Simulation summary

* Bi2Te2Se, sheet, -0.8% biaxial strain in its plane: SCAN CBM depth below vacuum 4.36 eV
* gallium(III) phosphide, free-standing 2D crystal: DFT (LDA) CBM depth below vacuum 4.27 eV
* HfW2S3Se3, sheet, +1% biaxial strain in its plane: HSE06@PBE CBM depth below vacuum 5.12 eV
* Mo2 S3 Se1, free-standing 2D crystal: r²SCAN+rVV10 (remark: doubtful) CBM depth below vacuum 3.91 eV